{"formula": "amorphous SiO2 slab bearing 4.1 OH per square nanometer of surface", "case": "band of the torsion of OH bonded to Si (one mode per cell) at the reacting site before the step O-H* + SiMe3(OEt) → O-SiMe2(OEt)* + CH4, 1.5 nm² cell", "xc": "r2SCAN+rVV10", "remark": "not checked against measurements; one small patch, and a learned potential made the glass; less sure, as it couples to atoms that were held", "infrared band strength per cell for out-of-plane polarisation [km/mol]": 22}
{"formula": "2×1 Si(001) surface (clean except at the reaction site)", "case": "band of the bend of SnH bonded to three Si (2 modes per cell) at the reacting site before the step H* + H* → H2(g) (at the two atoms of one dimer (Si-H and Sn-H)), 2.4 nm² cell", "xc": "GGA-PBEsol", "remark": "not checked against measurements", "infrared band strength per cell for out-of-plane polarisation [km/mol]": 0.4}